DFT results

Formula, Symmetry, System, Theory, Remark, Result
MgK2C2O6, R-3m, "aluminum on the carbon site, site fraction 1/8", DSH, doubtful, total magnetization of the cell 1 μB
ZnCu4La5 (101), P4/mmm, thickness t = 3.5 Å, r²SCAN, -, surface energy γ 1.08 J/m2
V3P, I-4, "(110) surface, 13.1 Å film", r²SCAN, -, workfunction 3.79 eV
BiSb2GaTe6, P1, "neutral Te-on-Sb antisite (site 2 of 2), 30-atom cell", r²SCAN+D3(BJ), -, average outward displacement of the defect's nearest neighbors 0.033 Å; max. displacement of host atoms 0.317 Å
VTiTa3C5, R3m, "neutral vacancy on the vanadium sublattice, 40-site supercell", PBEsol+DMFT, -, max. long-lived d moment (PM state) 0.181 μB; maximum instantaneous local moment of a d shell 1.745 μB
TaKS5, P21/c, "neutral vacancy on the potassium sublattice (9-fold site), pure-element reservoirs, 56-atom supercell", GGA-PBEsol, -, formation energy E_f 3.39 eV
MgCdZn4O6, P3, "neutral Zn vacancy (site 2 of 2), 36-atom cell", HSE, -, calculated maximum gap around the Fermi energy 1.746 eV; calculated E_LUMO − E_HOMO 0.114 eV; total magnetization of the cell 2 μB; maximum atom-resolved spin moment 0.502 μB
Ti2NbPd, P4/mmm, "(110) surface, 11.2 Å film", r²SCAN+SOC, -, workfunction 4.19 eV
barium tungstate, C2/c, "germanium on the tungsten site, site fraction 1/4", DD-RSH-CAM, -, calculated E_LUMO − E_HOMO 5.082 eV; total magnetization of the cell 2 μB; maximum atom-resolved spin moment 0.829 μB
Ti2Mo2CN, Imm2, "(010) surface, 6.3 Å film", LDA, -, workfunction 4.23 eV
Ni10As2TeSe3, Amm2, -, rev-vdW-DF2, -, enthalpy of formation -0.24 eV per atom
ZrAg2Sr2S5, C2/m, "neutral vacancy on the silver sublattice, 30-site supercell", r²SCAN, -, calculated maximum gap around the Fermi energy 0.694 eV; calculated E_LUMO − E_HOMO 0.000 eV
Sn3Cu11LiY6Ge9, P2, -, vdW-DF2, -, average DOS within approximately ±0.4 eV of the Fermi level 0.331 states/eV per atom
Sn2Ir (311), Fm-3m, thickness t = 9.6 Å, r²SCAN, -, average DOS within approximately ±0.2 eV of the Fermi level 0.557 states/eV per atom
ZnNi5Sc4, P4/mmm, "neutral interstitial carbon, pure-element reservoirs, 40-atom supercell", HSE, doubtful: it includes the strain energy of another functional's geometry, formation energy E_f -0.40 eV
Ir7Ru, Fm-3m, "neutral ruthenium antisite on the iridium site (next to 12 Ir), Ir-rich environment, 32 atoms per supercell", LAK, doubtful: it includes the strain energy of another functional's geometry, formation energy E_f -0.23 eV
Cs2SiH6, Fm-3m, "neutral vacancy on the silicon sublattice, pure-element reservoirs, 36-atom supercell", mBEEF, doubtful: it includes the strain energy of another functional's geometry, formation energy E_f 2.02 eV
AlCu6Co, R-3m, "gold on the cobalt site, site fraction 1/4", TASK, -, average DOS within approximately ±0.4 eV of the Fermi level 0.330 states/eV per atom; spin polarization P close to the Fermi level -19.06 %; total magnetization of the cell 6.043 μB; maximum atom-resolved spin moment 2.023 μB
Ti5C4O, R-3m, "P substituting for C (site 1 of 2), 1 in 16", r²SCAN+rVV10, -, ΔE_sub 1.66 eV
Cu9Al2In, Immm, -, GGA-PBEsol, -, density 8.174 g/cm^3; average nearest-neighbor distance 2.483 Å; a-axis length 4.096 Å; lattice parameter b 5.975 Å; lattice parameter c 12.30 Å; average distance from Al to its 8 nearest neighbors 2.490 Å
Pd6Ca2As3, P31m, "cadmium on the calcium site, site fraction 1/6", r²SCAN+SOC, doubtful: it includes the strain energy of another functional's geometry, ΔE_sub 2.73 eV
MnScF5, C2/c, -, optPBE-vdW, -, calculated maximum gap around the Fermi energy 2.425 eV; calculated E_LUMO − E_HOMO 2.425 eV
wurtzite gallium arsenide, -, "hafnium on the gallium site, 12.5% Hf doping", r²SCAN, -, a-axis length 4.056 Å; lattice parameter c 6.634 Å; average distance from the dopant site to its 4 nearest neighbors 2.572 Å; change in cell volume per atom 3.914 %
Nb8Mn, I4/mmm, -, r²SCAN, -, volume per atom 17.2 A^3/atom